Simulation summary

Q: What does r²SCAN give for Cu4Ni [I4/mmm, no. 139]?
A: The formation energy is 0.02 eV/atom.

Q: What does HSE06+D3(BJ) give for SnPt4S10 [C2/m, no. 12] (at a pressure of 1.5 GPa)?
A: The theoretical band gap is 1.25 eV.

Q: What does HSE06 give for CaYPd2Sn2 [P-3m1, no. 164] (remark: without LO-TO splitting)?
A: The highest zone-center phonon frequency is 196 cm-1.

Task: estimate the PBEsol result for ZrTeSe [P1, no. 1] (ordered P1 structure with 54% unlike-atom pairs).
Answer: volume 23.3 Å³/atom

Q: What does rVV10 give for Sn2Pt2S6TeSe [P1]?
A: The volume is 22.7 Å³/atom.

Task: estimate the PBEsol result for Zr5Ta [P-62m] (on the lattice of Ti5Ta).
Answer: density of states within about 0.2 eV of the Fermi level 1.159 states/eV per atom

Q: What does r²SCAN give for M-yttrium orthoniobate ((010) biaxial strain, ε∥ = -2.25%, ε⊥ = 0)?
A: The energy relative to the unstrained cell is 17.84 meV/atom and the mean in-plane stress, positive in tension is -10.41 GPa.

Q: What does HSE06+D3 give for C6H6Cl2N2O [P-1]?
A: The theoretical band gap is 4.31 eV.

Q: What does rVV10 give for Ge5H10N2Te2 [C2/c, no. 15] (at a pressure of 6 GPa)?
A: The theoretical band gap is 1.57 eV.

Task: estimate the PBEsol result for Fe4TiSi3 [P4/mmm] (-1% biaxial strain in the (001) plane).
Answer: volume 10.5 Å³/atom

Q: What does PBEsol give for BaPbHf2O6 [Fm-3m]?
A: The mean electron effective mass is 0.36 m_e.

Q: What does LDA give for dilithium cyanamide [I4/mmm, no. 139] ((001) biaxial strain, ε = +1%)?
A: The theoretical band gap is 3.40 eV.